Computed values

H_i in a-InGaZnO$_{4}$, 168-atom sample no. 7 by DD-PBE0 (remark: a learned potential made the glass; not checked against measurements) → transition level below conduction band (+1/-1, between each charge's most stable site, counting only the hydride at -1) -0.44 eV, transition level below conduction band (+1/-1, between each charge's most stable site) -0.09 eV
N_O in amorphous In-Ga-Zn-O (In:Ga:Zn = 3:2:1), at an O site originally bonded to Ga at 2.00 Å, In at 2.15 Å, In at 2.17 Å, In at 2.23 Å by HSE06 (relaxed in HSE06) (remark: a learned potential made the glass; not checked against measurements, and a related check on crystals missed; one site in one model) → transition level below conduction band (+1/0) 0.75 eV, transition level above valence band (+1/0) 1.54 eV
O at an interstitial site in amorphous In-Ga-Zn oxide (In:Ga:Zn = 4:1:1 at. ratio), at a site where it rests at charge 0 as a peroxide ion, with O bonded to In at 2.32 Å, In at 2.35 Å, Zn at 2.49 Å, and O bonded to In at 2.24 Å, In at 2.27 Å, In at 2.62 Å by HSE06 (remark: a learned potential made the glass; not checked against measurements, and a related check on crystals missed; a single hole may be bound too weakly; one site in one model; includes a lasting rearrangement of the glass) → transition level below conduction band (0/-1) 0.12 eV, transition level below conduction band (-1/-2) 1.03 eV, transition level above valence band (0/-1) 2.17 eV, transition level above valence band (-1/-2) 1.25 eV
N_O in amorphous In-Ga-Zn-O (In:Ga:Zn = 2:1:3), at an O site originally bonded to Ga at 1.86 Å, Zn at 1.99 Å, Zn at 2.07 Å, In at 2.24 Å by HISS (remark: a learned potential made the glass; not checked against measurements, and a related check on crystals missed; one site in one model) → transition level below conduction band (+1/-1) 1.67 eV, transition level above valence band (+1/-1) 1.48 eV
H_i defect in amorphous In-Zn oxide, cation ratio In:Zn = 2:1, mean over sites by DD-PBE0 (remark: a learned potential made the glass; not checked against measurements; some of its traps are shallow in r2SCAN, and may ionise in a larger cell) → transition level below conduction band (+1/-1) -0.74 eV, transition level below conduction band (+1/-1, after any downhill hop at each charge) -0.75 eV, transition level below conduction band (+1/-1, counting only the hydride at -1) -1.06 eV
N_O in amorphous In-Ga-Zn-O (In:Ga:Zn = 4:2:3), at an O site originally bonded to Ga at 1.85 Å, In at 2.09 Å, In at 2.14 Å by HISS (remark: a learned potential made the glass; not checked against measurements, and a related check on crystals missed; a single hole may be bound too weakly; one site in one model) → transition level below conduction band (+1/0) 1.78 eV, transition level above valence band (+1/0) 1.37 eV
N_O defect in a-In-Zn-O (In/Zn = 1/5), at an O site originally bonded to Zn at 1.95 Å, Zn at 1.96 Å, Zn at 1.96 Å, Zn at 2.01 Å by DD-PBE0 (remark: a learned potential made the glass; not checked against measurements, and a related check on crystals missed; a single hole may be bound too weakly; one site in one model) → transition level below conduction band (+1/0) 0.70 eV, transition level below conduction band (0/-1) 1.16 eV, transition level above valence band (+1/0) 1.99 eV, transition level above valence band (0/-1) 1.53 eV
N_O defect in a-In-Zn-O (In/Zn = 5/1), at an O site originally bonded to Zn at 1.86 Å, Zn at 1.98 Å, In at 2.04 Å by HSE06 (relaxed in HSE06) (remark: a learned potential made the glass; not checked against measurements, and a related check on crystals missed; the RPA puts such levels lower in energy; one site in one model) → transition level below conduction band (+1/-1) 0.00 eV
interstitial O in amorphous In-Zn oxide (In:Zn = 1:1), at a site where it rests at charge 0 as a peroxide ion, with O bonded to Zn at 2.16 Å, In at 2.18 Å, In at 2.30 Å, and O bonded to Zn at 2.16 Å, In at 2.16 Å, In at 2.39 Å by HSE06 (remark: a learned potential made the glass; not checked against measurements, and a related check on crystals missed; the RPA puts such levels lower in energy; one site in one model) → transition level below conduction band (0/-2) 0.69 eV
N_O defect in a-In-Ga-O (In/Ga = 2/1), at an O site originally bonded to Ga at 1.83 Å, In at 2.03 Å, In at 2.11 Å by HISS (remark: a learned potential made the glass; not checked against measurements, and a related check on crystals missed; one site in one model) → transition level below conduction band (+1/-1) 0.81 eV, transition level above valence band (+1/-1) 2.68 eV
N on O's site in amorphous In-Ga oxide (In:Ga = 1:5), at an O site originally bonded to Ga at 1.89 Å, Ga at 1.93 Å, Ga at 2.06 Å, Ga at 2.28 Å by HSE06 (remark: a learned potential made the glass; not checked against measurements, and a related check on crystals missed; a single hole may be bound too weakly; one site in one model) → transition level below conduction band (0/-1) 1.39 eV, transition level above valence band (0/-1) 1.76 eV
H_i defect in amorphous Ga-Zn oxide, cation ratio Ga:Zn = 1:2, 156-atom sample no. 2 by HSE06 (remark: a learned potential made the glass; not checked against measurements; the RPA puts such levels lower in energy) → transition level below conduction band (+1/-1, between each charge's most stable site, counting only the hydride at -1) -0.79 eV, transition level below conduction band (+1/-1, between each charge's most stable site) -0.65 eV
O at an interstitial site in amorphous In-Ga-Zn oxide (In:Ga:Zn = 1:3:2 at. ratio), at a site where it rests at charge 0 as a peroxide ion, with O bonded to Ga at 1.87 Å, Zn at 2.13 Å, In at 2.46 Å, and O bonded to In at 2.18 Å, In at 2.26 Å by HSE06 (remark: a learned potential made the glass; not checked against measurements, and a related check on crystals missed; the RPA puts such levels lower in energy; one site in one model) → transition level below conduction band (0/-2) 1.19 eV
an O vacancy in amorphous In-Ga-Zn oxide (In:Ga:Zn = 2:1:1), 171-atom sample no. 7 by HISS (remark: a learned potential made the glass; not checked against measurements) → transition level below conduction band (+2/0, between each charge's most stable site) -0.09 eV
interstitial O in amorphous In-Ga-Zn oxide (In:Ga:Zn = 5:1:3), at a site where it rests at charge 0 as a peroxide ion, with O bonded to Zn at 2.02 Å, Zn at 2.03 Å, In at 2.40 Å, and O bonded to In at 2.13 Å, In at 2.14 Å by DD-PBE0 (remark: a learned potential made the glass; not checked against measurements, and a related check on crystals missed; one site in one model; includes a lasting rearrangement of the glass) → transition level below conduction band (0/-2) 1.05 eV, transition level above valence band (0/-2) 1.75 eV